Computed values

1. V$_6$SiAs [#200]: PET-MAD-S 1.6 (machine-learned potential) longitudinal speed of sound in a polycrystal 6.782 km/s, transverse speed of sound in a polycrystal 3.800 km/s, elastic Debye temperature 536.5 K
2. Ti$_4$PdPt$_3$Ge$_4$ [#215]: PBEsol longitudinal speed of sound in a polycrystal 5.094 km/s, transverse speed of sound in a polycrystal 2.561 km/s, elastic Debye temperature 331.1 K
3. La3CaAu [Pm-3m]: MACE-MPA-0 (machine-learned potential) longitudinal speed of sound in a polycrystal 3.020 km/s, transverse speed of sound in a polycrystal 1.385 km/s, elastic Debye temperature 134.2 K
4. V$_7$Ru [#229]: MACE-MPA-0 (machine-learned potential) longitudinal speed of sound in a polycrystal 6.462 km/s, transverse speed of sound in a polycrystal 3.042 km/s, elastic Debye temperature 428.1 K
5. LaAgMg$_3$In$_2$ [#115]: HSE06 longitudinal speed of sound in a polycrystal 4.242 km/s, transverse speed of sound in a polycrystal 2.535 km/s, elastic Debye temperature 284.9 K
6. BaPt$_2$Au$_3$ [#65]: PBEsol longitudinal speed of sound in a polycrystal 3.637 km/s, transverse speed of sound in a polycrystal 1.855 km/s, elastic Debye temperature 226.8 K
7. Ga2Al2PSb2As [C2]: PET-OMat-S (machine-learned potential) longitudinal speed of sound in a polycrystal 4.874 km/s, transverse speed of sound in a polycrystal 2.830 km/s, elastic Debye temperature 316.2 K
8. GaAl$_4$PAs$_4$ [#44]: HSE06 longitudinal speed of sound in a polycrystal 6.087 km/s, transverse speed of sound in a polycrystal 3.506 km/s, elastic Debye temperature 411.1 K